First-principles data

With r²SCAN, we obtain for the Sr2GaSbP(100) surface (P21/m) (13.9-Å-thick slab) a DOS near EF (about ±0.2 eV) of 0.352 states/eV per atom.

Calculations on the (11-20) surface of AgCu3Al3 (R3m) (6.9 Å film) with mBEEF yield a DOS near EF (about ±0.2 eV) of 0.342 states/eV per atom.

With rVV10, we obtain for the RhAuCu2(110) surface (P4/mmm) (7.8-Å-thick slab) a DOS near EF (about ±0.2 eV) of 1.221 states/eV per atom.

Calculations on Ir2CoAl4 (R-3m) with HISS+SOC yield a DOS near EF (about ±0.2 eV) of 0.353 states/eV per atom.